Calculated properties

r²SCAN gives tetragonal RuV₂ (#139) an atomic volume of 13 Å^3/atom. HSE06 predicts that rhombohedral TiHfCd₂O₆ (#146) (uniaxial [0001] strain of +3%) has an average strain perpendicular to the loading direction of -0.620 %.